Calculated properties

1. Ba3Y2O5F2 (I4/mmm): r²SCAN (remark: has imaginary modes) lowest phonon frequency ω<sub>min</sub> (imaginary shown as negative) -113 cm-1, max. phonon frequency 702 cm-1, ω<sub>LO</sub>,max at Γ 695 cm-1
2. BiAlO3 (Pnma): r²SCAN (remark: has imaginary modes) lowest phonon frequency ω<sub>min</sub> (imaginary shown as negative) -50 cm-1, max. phonon frequency 715 cm-1
3. Ba2EuNbO6 (Fm-3m): r²SCAN (remark: has imaginary modes) lowest phonon frequency ω<sub>min</sub> (imaginary shown as negative) -112 cm-1, max. phonon frequency 799 cm-1
4. Cu<sub>2</sub>AgF<sub>8</sub> (I222, No. 23): r²SCAN (remark: has imaginary modes) lowest phonon frequency ω<sub>min</sub> (imaginary shown as negative) -98 cm-1, max. phonon frequency 672 cm-1, ω<sub>LO</sub>,max at Γ 665 cm-1
5. Ag<sub>4</sub>Y<sub>3</sub>AsS<sub>8</sub> (R-3m, No. 166): r²SCAN (remark: has imaginary modes) lowest phonon frequency ω<sub>min</sub> (imaginary shown as negative) -156 cm-1, max. phonon frequency 305 cm-1
6. MnAg<sub>4</sub>Se<sub>4</sub> (I-42m, No. 121): r²SCAN (remark: has imaginary modes) lowest phonon frequency ω<sub>min</sub> (imaginary shown as negative) -37 cm-1
7. Y<sub>3</sub>LaN<sub>4</sub> (P2/c, No. 13): r²SCAN (remark: has imaginary modes) lowest phonon frequency ω<sub>min</sub> (imaginary shown as negative) -51 cm-1, max. phonon frequency 555 cm-1
8. Bi<sub>2</sub>Ag<sub>2</sub>SeS<sub>3</sub> (Imm2, No. 44): r²SCAN (remark: has imaginary modes) lowest phonon frequency ω<sub>min</sub> (imaginary shown as negative) -110 cm-1, max. phonon frequency 282 cm-1, ω<sub>LO</sub>,max at Γ 229 cm-1
9. AuAg<sub>3</sub>F<sub>6</sub> (P2<sub>1</sub>/c, No. 14): r²SCAN (remark: has imaginary modes) lowest phonon frequency ω<sub>min</sub> (imaginary shown as negative) -13 cm-1, max. phonon frequency 566 cm-1, ω<sub>LO</sub>,max at Γ 566 cm-1
10. GaBaSbO<sub>5</sub> (C2/c, No. 15): r²SCAN (remark: has imaginary modes) lowest phonon frequency ω<sub>min</sub> (imaginary shown as negative) -34 cm-1, max. phonon frequency 815 cm-1, ω<sub>LO</sub>,max at Γ 815 cm-1
11. InBa<sub>2</sub>AsSe<sub>5</sub> (Cmc2<sub>1</sub>, No. 36): r²SCAN+rVV10 (remark: has imaginary modes) lowest phonon frequency ω<sub>min</sub> (imaginary shown as negative) -105 cm-1, max. phonon frequency 257 cm-1, ω<sub>LO</sub>,max at Γ 256 cm-1
12. La6ZrO12 (R-3): r²SCAN (remark: has imaginary modes) lowest phonon frequency ω<sub>min</sub> (imaginary shown as negative) -84 cm-1
13. In2Te2S (C2/m): r²SCAN+rVV10 (remark: has imaginary modes) lowest phonon frequency ω<sub>min</sub> (imaginary shown as negative) -31 cm-1, max. phonon frequency 376 cm-1
14. MnNiBa<sub>2</sub>ClF<sub>7</sub> (P2<sub>1</sub>/m, No. 11): r²SCAN+U (remark: has imaginary modes) lowest phonon frequency ω<sub>min</sub> (imaginary shown as negative) -19 cm-1, max. phonon frequency 514 cm-1, ω<sub>LO</sub>,max at Γ 513 cm-1
15. vacancy-ordered double perovskite rubidium hexaiodoplatinate: r²SCAN+rVV10 (remark: has imaginary modes) lowest phonon frequency ω<sub>min</sub> (imaginary shown as negative) -16 cm-1, max. phonon frequency 184 cm-1, ω<sub>LO</sub>,max at Γ 184 cm-1
16. WCaSr<sub>2</sub>N<sub>4</sub> (Pmn2<sub>1</sub>, No. 31): r²SCAN (remark: has imaginary modes) lowest phonon frequency ω<sub>min</sub> (imaginary shown as negative) -10 cm-1, max. phonon frequency 896 cm-1, ω<sub>LO</sub>,max at Γ 891 cm-1
17. TaSr<sub>3</sub>O<sub>6</sub> (P2<sub>1</sub>/c, No. 14): r²SCAN (remark: has imaginary modes) lowest phonon frequency ω<sub>min</sub> (imaginary shown as negative) -142 cm-1
18. BaAg6Se4 (I4/mmm): r²SCAN (remark: has imaginary modes) lowest phonon frequency ω<sub>min</sub> (imaginary shown as negative) -25 cm-1
19. NaMn(SeO4)2 (C2/m): r²SCAN (remark: has imaginary modes) lowest phonon frequency ω<sub>min</sub> (imaginary shown as negative) -87 cm-1, max. phonon frequency 988 cm-1, ω<sub>LO</sub>,max at Γ 988 cm-1
20. RhO<sub>5</sub>S (C2/c, No. 15): r²SCAN (remark: has imaginary modes) lowest phonon frequency ω<sub>min</sub> (imaginary shown as negative) -286 cm-1
21. GaAgSr<sub>2</sub>F<sub>8</sub> (C2/m, No. 12): r²SCAN (remark: has imaginary modes) lowest phonon frequency ω<sub>min</sub> (imaginary shown as negative) -75 cm-1, max. phonon frequency 545 cm-1, ω<sub>LO</sub>,max at Γ 545 cm-1
22. Tc<sub>2</sub>VO<sub>8</sub> (C2/m, No. 12): r²SCAN+rVV10 (remark: has imaginary modes) lowest phonon frequency ω<sub>min</sub> (imaginary shown as negative) -29 cm-1
23. SnSr<sub>2</sub>BaSe<sub>4</sub> (Imma, No. 74): r²SCAN+rVV10 (remark: has imaginary modes) lowest phonon frequency ω<sub>min</sub> (imaginary shown as negative) -46 cm-1, max. phonon frequency 194 cm-1, ω<sub>LO</sub>,max at Γ 194 cm-1
24. K<sub>2</sub>VF<sub>5</sub>·H<sub>2</sub>O (C2/c, No. 15): r²SCAN+U (remark: has imaginary modes) lowest phonon frequency ω<sub>min</sub> (imaginary shown as negative) -38 cm-1, max. phonon frequency 3426 cm-1, ω<sub>LO</sub>,max at Γ 3426 cm-1